Within r²SCAN+rVV10, 4Hb-TaS2 in P63/mmc (-1.5% uniaxial strain along [1-100]) is found to have a density of states within about 0.4 eV of the Fermi level of 0.495 states/eV per atom.
Hg4SnTe4Se in Cm was studied in HSE06, where its energy of formation equals -0.22 eV/atom.
CO2 in P42/mnm (at 1 GPa) was studied in r²SCAN+D3(BJ) (remark: doubtful: two programs disagree under rVV10), where its hole mass (harmonic mean over directions) equals 2.778 m_e.
Within r²SCAN, Hg6S5Se in P31m is found to have a density of 7.463 g/cm³, a mean distance to the nearest neighbour of 2.579 Å, a lattice constant a of 7.325 Å, a lattice constant c of 6.909 Å and a mean distance from the Hg site to its 4 nearest neighbours of 2.591 Å.
Within r²SCAN, PtCu6In in P-6m2 (at 7.5 GPa) is found to have a density of states within about 0.2 eV of the Fermi level of 0.320 states/eV per atom.
ordered Mg0.25Hg0.75Te in P-43m was studied in PBEsol, where its energy of formation equals -0.32 eV/atom.
Within PBEsol+DMFT, SrCaFeSnO6 in F-43m is found to have a largest lasting moment of a d shell in the paramagnet of 3.800 μB and a largest instantaneous moment of a d shell of 3.954 μB.
MnIr3 in I4/mmm (spiral magnetic structure, 120° turn angle) was studied in HSE06, where its net moment equals 0.00 μB/atom.